crystal & space group & case & theory & remark & result \\
\hline
loss of Br from Al(N(CH3)2)2Br* to form Al(N(CH3)2)2* + Br* on the Al-terminated (110) facet of γ-phase TiAl & - & - & harmonic transition-state theory on optB88-vdW//rev-vdW-DF2 & the same calculation in rev-vdW-DF2 missed its lab check on barriers & log10 of the forward rate constant in s⁻¹ (200 °C) 9.3; log10 of the forward rate constant in s⁻¹ (300 °C) 9.9; log10 of the forward rate constant in s⁻¹ (400 °C) 10.3; log10 of the backward rate constant in s⁻¹ (300 °C, per site at unit coverages) 11.3; log10 of the reaction probability per collision from the gas (300 °C) 0.0 \\
hexagonal AlN & #186 & recoiling N atom, hexagonal wurtzite lattice, struck atom bound to 4 aluminum atoms, cell of 192 atoms at 0 K, a single 20.6 eV recoil in the [-1 0.57 0.43 0.55] direction, 33° from heading straight for a bonded atom, initial line of flight missing the aluminum atom 1.6 Å ahead by 1.0 Å & r2SCAN molecular dynamics & - & kinetic energy of the struck atom (at 292.05 fs) 0.04 eV \\
the reaction cyclo[C(CH(CH3)2)CHCH2C(CH3)CHCH]* → cymene* + H* on Ru(0001) & - & cymene: p-cymene & harmonic transition-state theory on RPBE//rev-vdW-DF2 & - & log10 of the forward rate constant in s⁻¹ (200 °C) 9.6; log10 of the forward rate constant in s⁻¹ (300 °C) 10.3; log10 of the forward rate constant in s⁻¹ (400 °C) 10.8; log10 of the backward rate constant in s⁻¹ (300 °C, per site at unit coverages) 3.5 \\
cubic AlP & #216 & Bi on P's site at the intrinsic stacking fault on (111), defect charge of 0 & r2SCAN (VASP) & not checked against measurements & segregation energy (on the site nearest the fault plane, negative if bound) -0.032 eV \\